Calculated properties

p(2×2) asymmetric-dimer reconstruction of clean Si(100), surface Si atom (bonded to 3 Si, and to O of the adsorbate; 0.5 Å below the adsorbate-free surface's top heavy atom) beside intact adsorbed iPrOH, coverage 0.85 per nm² by PBEsol ΔSCF on r2SCAN+rVV10 geometries → Si 2p3/2 BE (vs. E$_{vac}$ of the adsorbate-free surface, one-point calibration to experiment) 105.27 eV, XPS chemical shift of Si 2p3/2 from the substrate component 0.92 eV
the gas-phase reaction [GaMe2Cl]2 → 2 GaMe2Cl by CCSD(T)//PBE0-D3(BJ) → dissociation enthalpy at 298 K 108.4 kJ/mol
silicon adatom on silicon-precovered rhodium (111) (10.2 × 10¹⁴ preadsorbed atoms/cm²), 1.57 nm² cell by RPBE//rev-vdW-DF2 (remark: the same calculation in rev-vdW-DF2 missed its lab check on clean surfaces; the surface itself rearranges; an adsorbed state may be short-lived; the clean surface's cell may differ in width) → ΔΔE_ads vs. clean surface (positive = weaker binding) 0.58 eV
Al,Ce-codoped polar orthorhombic (Pca2_1) Hf$_{0.5}$Zr$_{0.5}$O$_{2}$ with Al on 6.25% and Ce on 3.12% of the cation sites and compensating vacancies on 1.56% of the O sites, stress-free, one quasi-random Zr15Hf14Al2CeO63 cell, uniform polarization reversal with the polar and spacer layers swapping roles by DFT (PBEsol) (remark: not checked against measurements) → activation barrier for ferroelectric switching 41.3 meV per formula unit, energy of the switched state relative to the initial state, with the dopant sites unchanged 14.4 meV per formula unit, P$_{s}$ = ΔP/2 along the c axis 46.9 μC/cm²
InGaZnO4 in P2/m, F on O's site next to interstitial F, Ga and Zn ordered in rows, charge +1, spin 1/2, on the O site with 2 Ga and 2 Zn at a mean 1.99 Å, about C1 symmetry, nucleus: Zn with 5 O at 1.96 to 2.13 Å, 2.13 Å from the atom with the most spin by hybrid DFT (HSE06) → C$_{Q}$(⁶⁷Zn) -12.3 MHz, asymmetry parameter of the electric-field-gradient (EFG) tensor 0.51, net unpaired spin inside the atomic Voronoi polyhedron -0.003 electrons, PAW-sphere s spin population of the atom -0.006 electrons, p-orbital spin population in the atom's PAW sphere -0.006 electrons, d-orbital spin population in the atom's PAW sphere 0.010 electrons
monoclinic hafnium(IV) oxide in #14, ($\mathrm{H_{i}}$–$\mathrm{N_{i}}$) defect complex, net spin 0 μB at charge +2 and 1 μB at charge +1, in a metastable form at charge +2 by HISS (remark: one charge is never the lowest (negative U); one vibration describes it poorly; the host also self-traps holes; from an extrapolated curve; such barriers missed their lab check, and real ones can be far lower) → hole capture barrier from Marcus theory (initial charge state +1) 0.15 eV
the aqueous reaction H3PO4 + Si(OH)3(OP(O)(OH)2) → P(O)(OH)2(OP(O)(OH)2) + Si(OH)4, undissociated molecules at 1 mol/L in pure water, no explicit solvent by DLPNO-CCSD(T)/CBS//B3LYP-D4 plus ωB97M-V/SMD solvation (remark: checked against only a few measurements) → free-energy change ΔG from reactants to products at 25 °C 20.5 kJ/mol
4H-carborundum, ($\mathrm{N_{C}}$–$\mathrm{S_{C}}$) defect complex, 4H polytype, charge +1, Cs symmetry, local vibrational mode: the highest of 2, in a phonon gap by DFT (r2SCAN) → proportion of the vibrational mode's kinetic energy localised on the nitrogen of the defect 0.48, greater of the fractional contributions to the mode kinetic energy from the 2 Si neighbours 1.82 Å away from the N of the defect 0.09, mode kinetic energy fraction on the larger contributor of 2 nearby C atoms 0.09, lower of the kinetic energy distribution (KED) fractions for the 2 silicon atoms 1.82 Å from the defect's nitrogen 0.08, modal KE fraction (nearby C, lower value of 2) 0.07, vibration angle of the defect's N atom with respect to the c-axis 88 °
electron-impact ion-pair formation from gas-phase BH$_{2}$I giving BHI⁺ and H⁻ by CCSD(T)//ωB97X-D3(BJ) (remark: not checked against measurements) → E$_{th}$ (thermochemical, 0 K) 10.92 eV
amorphous Si4O5N2, reaction Si-O + H2O → Si-OH + H-O of one molecule with one Si-O bond, at one 1.64 Å bond picked for a low transition state, with the attacked Si bonded to 3 O and 1 N, and the leaving O to 2 Si at an angle of 94° to the bond by r2SCAN+rVV10 (remark: a learned potential made the glass) → zero-point contribution to the precursor-state energy (referenced to the gas-phase molecule and pristine glass) 0.08 eV, ZPE of the transition state minus that of the free gas and the empty glass -0.01 eV, ΔE$_{ZPE}$ for the reaction (starting from the free gas and the empty glass) 0.10 eV
cubic boron monoarsenide, $\mathrm{Mo_{i}}$ by r2SCAN with HSE06 band edges (remark: a lower state may be missing; a charge may not be stable) → highest stable charge state 2 e
isolated neutral Nb–Tc atom pair, lowest electronic state found, head-on collision, by centre-of-mass energy by scalar-relativistic r2SCAN (remark: not checked against measurements; r2SCAN's free Tc atom has a configuration that isn't the lowest in CCSD(T)) → r$_{min}$ at 1 eV 1.583 angstrom, r$_{min}$ at 3 eV 1.544 angstrom, r$_{min}$ at 10 eV 1.452 angstrom, r$_{min}$ at 30 eV 1.310 angstrom, r$_{min}$ at 100 eV 1.105 angstrom, r$_{min}$ at 300 eV 0.901 angstrom